Simulation summary

compound	system	functional	remark	initial-state Zn 1s core-level shift (CLS) from the mean Zn binding energy in the defect-free film [eV]	initial-state chemical shift of the Zn 1s XPS binding energy from the same atom's defect-free value [eV]
gallium zinc oxide (amorphous, 1 Ga per 2 Zn)	Zn atom (bonded to 4 O; 3.25 Å from the defect) at an O vacancy holding one H (charge +1; as H on metal; the missing O was bonded to 4 Zn; nearest metals Zn at 1.7 Å, Zn at 2.0 Å, Zn at 2.2 Å, Zn at 2.7 Å and Zn at 3.2 Å)	r2SCAN meta-GGA	not checked against measurements; a learned potential made the glass; without the cell's charged background, about 0.2 eV higher per unit of positive charge; with the core hole its sign may differ	-0.11	0.05
amorphous InGaZnO4	Zn atom (bonded to 4 O and 1 H; to 4 O without the defect; 1.90 Å from the defect) at an O vacancy with one H 2.7 Å away (charge -1; as H on metal; the missing O was bonded to 1 In and 3 Zn; the metals nearest to the vacant site are In at 1.4 Å, Zn at 2.2 Å, Zn at 2.4 Å, Zn at 3.0 Å and In at 3.2 Å)	r2SCAN meta-GGA	not checked against measurements; a learned potential made the glass; metals trap two of the electrons, and in HSE06 such forms are almost never as stable as charge +1; includes a lasting rearrangement of the glass; without the cell's charged background, about 0.2 eV higher per unit of positive charge; with the core hole its sign may differ	-0.12	-0.16
gallium zinc oxide (amorphous, 2 Ga per 1 Zn)	Zn atom (bonded to 4 O; 3.98 Å from the defect) at an O vacancy (charge 0; the missing O was bonded to 3 Ga; nearest metals Ga at 1.3 Å, Ga at 1.8 Å, Ga at 2.9 Å, Zn at 3.4 Å and Ga at 3.5 Å)	r2SCAN meta-GGA	not checked against measurements; a learned potential made the glass; includes a lasting rearrangement of the glass; with the core hole its sign may differ	0.13	0.29
indium zinc oxide (amorphous, 1 In per 2 Zn)	Zn atom (with a share of the trapped electrons; neighbours O at 1.97, 1.97 and 2.22 Å; nearest metal Zn at 2.36 Å; 2.2 Å from the defect) at interstitial H (charge -1; as a hydroxyl; nearest metals Zn at 2.2 Å, Zn at 2.5 Å, Zn at 2.6 Å, In at 2.8 Å and In at 2.9 Å)	r2SCAN meta-GGA	not checked against measurements; a learned potential made the glass; it may ionize in a larger cell; metals trap two of the electrons, and in HSE06 such forms are almost never as stable as charge +1; without the cell's charged background, about 0.2 eV higher per unit of positive charge; with the core hole its sign may differ	0.46	0.29
indium zinc oxide (amorphous, 1 In per 5 Zn)	Zn atom (bonded to 4 O and 1 H; to 4 O without the defect; 2.12 Å from the defect) at an O vacancy with one H 2.7 Å away (charge -1; as H on metal; the missing O was bonded to 4 Zn; the metals nearest to the vacant site are Zn at 1.6 Å, Zn at 1.7 Å, Zn at 1.7 Å, Zn at 2.8 Å and Zn at 3.1 Å)	r2SCAN meta-GGA	not checked against measurements; a learned potential made the glass; metals trap two of the electrons, and in HSE06 such forms are almost never as stable as charge +1; without the cell's charged background, about 0.2 eV higher per unit of positive charge; with the core hole its sign may differ	0.33	0.14
gallium zinc oxide (amorphous, 1 Ga per 1 Zn)	Zn atom (bonded to 5 O; 3.90 Å from the defect) at interstitial H (charge -1; as H on metal; nearest metals Zn at 1.7 Å, Zn at 1.8 Å, Ga at 3.0 Å, Ga at 3.1 Å and Ga at 3.1 Å)	r2SCAN meta-GGA	not checked against measurements; a learned potential made the glass; usually not the lowest form at this charge; without the cell's charged background, about 0.2 eV higher per unit of positive charge; with the core hole its sign may differ	-0.20	0.03